Calculated properties

We ran r2SCAN on paired B-on-Er and Er-on-B antisites in perovskite-type ErRh3B (charge: 0) (remark: ends as another defect, in which an exchanged atom lies far from the site that it was given) and found that its formation energy of a close antisite pair is 5.36 eV.
When paired Rh-on-Sb and Sb-on-Rh antisites in cubic RhSbS [P2_13, #198] (charge: 0) is calculated with r2SCAN, the formation energy of a close antisite pair is 4.90 eV.
We ran r2SCAN on paired Ge-on-Nb and Nb-on-Ge antisites in monoclinic Ca7Ge2NbN9 [P2_1/m, #11] (charge: 0) and found that its formation energy of a close antisite pair is 1.48 eV.
We ran r2SCAN on paired Co-on-Si and Si-on-Co antisites in orthorhombic Co2Si (charge: 0) and found that its formation energy of a close antisite pair is 1.34 eV.